DFT results

Compound  Symmetry  System  Method  Lowest optical phonon at the zone centre (negative if imaginary) [cm⁻¹]
InPd<sub>6</sub>La<sub>2</sub>  P-3m1  -  HSE06  74.18
C<sub>12</sub>O<sub>12</sub>Ru<sub>4</sub>S<sub>4</sub>  I-43m  -  r2SCAN+rVV10  70.65
RuCuO3  R-3  -  PET-OMat-S (machine-learned potential)  62.91
Al<sub>5</sub>Ni<sub>6</sub>Ge  Cmmm  -  MACE-MPA-0 (machine-learned potential)  80.65
Rh<sub>2</sub>I<sub>5</sub>Br  Cm  -  rev-vdW-DF2  52.17
C<sub>28</sub>H<sub>20</sub>N<sub>2</sub>O<sub>2</sub>S<sub>2</sub>  P2<sub>1</sub>/c  -  PET-MAD-S 1.6+D3(BJ) (machine-learned potential)  29.23
C<sub>6</sub>H<sub>6</sub>N<sub>2</sub>OS<sub>2</sub>  P2<sub>1</sub>  at a pressure of 1 GPa  rVV10  59.90
strontium hafnium selenide (SrHfSe<sub>3</sub>)  Amm2  -  PET-MAD-S 1.6 (machine-learned potential)  -41.87
Ga<sub>2</sub>ZnW  I-4m2  -  PBEsol  75.87
AuRh<sub>7</sub>  Fm-3m  -  HSE12s  107.3
Ni<sub>4</sub>CoFe  P2<sub>1</sub>/m  -  PET-OMat-S (machine-learned potential)  122.8
Ge<sub>5</sub>SnS<sub>5</sub>Se  P3m1  -  MACE-MPA-0 (machine-learned potential)  32.55
AlNaSi  P4/nmm  -  vdW-DF-cx  117.3
Ga<sub>2</sub>CoIr<sub>2</sub>FeHf<sub>2</sub>  P-4m2  -  HSE06  112.8
Zn<sub>2</sub>CuPdLa<sub>4</sub>  P-6m2  -  rVV10  30.00
CdSb<sub>2</sub>  I4<sub>1</sub>22  -  LDA  31.19